Simulation summary

[TASK] N_O point defect close to the interface of amorphous HfO2 on amorphous InGaZn4O7, 0.7 Å into the amorphous HfO2 from interface 2, at a site bonded to 3 Hf (remark: one site in one model; a metastable level in HSE06; includes a wider rearrangement of the stack; not converged with the cell's size; the same calculation in HSE06 missed its lab check): Fermi level above the amorphous InGaZn4O7 VBM at which charge states +2 and +1 have equal formation energy = 0.87 eV
[r2SCAN] N_O point defect close to the interface of amorphous Al2O3 on amorphous InGaZn4O7, 2.3 Å into the amorphous Al2O3 from interface 1, at a site bonded to 4 Al (remark: one site in one model; the same calculation in HSE06 missed its lab check): Fermi level above the amorphous InGaZn4O7 VBM at which charge states 0 and -1 have equal formation energy = 1.25 eV